{"formula": "C8CrTa8V", "sg": "P4/m", "xc": "DFT (PBEsol)", "remark": "doubtful: the cells may be in different spin or electronic states, so their differences needn't come from the stated change", "energy of mixing from Ta4CrC4 and Ta4VC4 in the I4/m structure [meV/atom]": 1.107}